At the optB88-vdW level, AuGe4 (space group No. 68) (+2.4% (010) biaxial strain, out-of-plane dimension fixed) shows a density of states N(E) averaged over approximately EF ± 0.2 eV of 0.429 states/eV per atom.
At the r2SCAN level, Hf2PtNiSi4 (space group No. 6) (+1.5% (001) biaxial strain, out-of-plane dimension fixed) shows a density of states N(E) averaged over approximately EF ± 0.2 eV of 0.274 states/eV per atom, a ΔE vs. the undeformed cell of 7.856 meV per atom and an average in-plane stress (tensile positive) of 5.509 GPa.
At the LDA (VWN) level, TiIrGe (space group No. 189) shows a density of states N(E) averaged over approximately EF ± 0.2 eV of 0.738 states/eV per atom.
According to r2SCAN, La3CuZn2CdSi2 (space group Amm2) (on the lattice of Sc3CuZn2CdSi2) has a density of states N(E) averaged over approximately EF ± 0.2 eV of 0.494 states/eV per atom.
At the r2SCAN+rVV10 level, AgCu (space group No. 166) (-0.75% strain applied along the [0001] axis) shows a density of states N(E) averaged over approximately EF ± 0.2 eV of 0.273 states/eV per atom and an avg. Fermi velocity vF of 12.79 10⁵ m/s.
At the PBEsol level, Ca6Cd2N (space group No. 225) (biaxially strained by -1% in the (111) plane) shows a density of states N(E) averaged over approximately EF ± 0.2 eV of 0.846 states/eV per atom, a ΔE vs. the undeformed cell of 1.296 meV per atom and an average in-plane stress (tensile positive) of -0.775 GPa.
At the r2SCAN level, Cd4SnSe2Te3 (space group No. 166) (remark: doubtful) shows a density of states N(E) averaged over approximately EF ± 0.2 eV of 0.212 states/eV per atom.
At the LDA level, ScPd6Te (space group P4/mmm) shows a density of states N(E) averaged over approximately EF ± 0.2 eV of 0.570 states/eV per atom.
According to HSEsol, Ti2Se (space group No. 194) (constrained to the Hf2Se lattice) has a density of states N(E) averaged over approximately EF ± 0.2 eV of 0.554 states/eV per atom.
According to LDA, Ni6Zn2N (space group P4/mmm) has a density of states N(E) averaged over approximately EF ± 0.2 eV of 0.735 states/eV per atom.
At the optB88-vdW level, Pd2AgCu2In (space group P-6m2) shows a density of states N(E) averaged over approximately EF ± 0.2 eV of 0.337 states/eV per atom.
At the LDA level, BaMgZn2 (space group No. 160) shows a density of states N(E) averaged over approximately EF ± 0.2 eV of 0.715 states/eV per atom and an avg. Fermi velocity vF of 4.000 10⁵ m/s.
At the optB88-vdW level, Ni2CuSn4 (space group No. 166) shows a density of states N(E) averaged over approximately EF ± 0.2 eV of 0.384 states/eV per atom.
At the PBEsol level, Ni2AgCuAl6 (space group No. 156) (+4.5% [0001]/[11-20] shear strain) shows a density of states N(E) averaged over approximately EF ± 0.2 eV of 0.213 states/eV per atom, a ΔE vs. the undeformed cell of 6.913 meV per atom and a τ of 3.411 GPa.
According to PBEsol, Ta2Nb2SiC2 (space group R3m) (+1.2% biaxial strain in the (0001) plane) has a density of states N(E) averaged over approximately EF ± 0.2 eV of 0.567 states/eV per atom and an average in-plane stress (tensile positive) of 3.494 GPa.
According to vdW-DF2, 1T-titanium ditelluride (space group No. 164) (-0.5% strain applied along the [11-20] axis) has a density of states N(E) averaged over approximately EF ± 0.2 eV of 0.552 states/eV per atom, an avg. Fermi velocity vF of 2.505 10⁵ m/s, a ΔE vs. the undeformed cell of 0.143 meV per atom and an applied uniaxial stress (σ > 0 for tension) of -0.304 GPa.